hydroxylated (101) surface of α-cristobalite SiO2, 4.9 OH nm⁻², all single silanols, reaction O-VO(OiPr)2* + H → O-VO(OiPr)(OCMe2)* + H2 (hydrogen abstraction by a radical; following O-H* + VO(OiPr)3 → O-VO(OiPr)2* + iPrOH; the grafted V is bonded to one O of the surface), periodic surface cell, 1.63 nm² / r2SCAN+rVV10 (remark: not checked against measurements) / E_ads before reaction (negative = bound) -0.05 eV / energy of the separated products relative to the separated reactants -1.19 eV / best-site reaction energy including product desorption, from separated reactants to separated products (best of the sites found) -1.29 eV / reaction energy excluding product desorption (separated reactants to adsorbed products) -1.25 eV / desorption energy of the gaseous product 0.06 eV